DFT results

Compound & Case & Method & Remark & Zr 3d5/2 binding energy (referenced to the vacuum level of the adsorbate-free surface, calibrated to one measured line) [eV] \\
\hline
bare monoclinic ZrO2(-111) & surface Zr atom (bonded to 6 O and 2 H, and to B of the adsorbate; 1.3 Å below the adsorbate-free surface's top heavy atom) beside reacted B2H6 (rearranged), coverage 0.75 per nm² & HSE06 ΔSCF on r2SCAN+rVV10 geometries & its lab check passed, but had no case like this; its calibration, in a metal, may not carry over; other products may be lower; less sure for a transition metal in a compound & 186.84 \\